First-principles data

According to PBE+D3(BJ), InGaSe2 in P63mc has a harmonic mean of the directional hole effective masses of 0.144 m₀, a Hill-averaged shear modulus GH of 16.55 GPa, a VRH-averaged elastic modulus E of 41.74 GPa, a c11 of 75.44 GPa and a c12 of 22.47 GPa.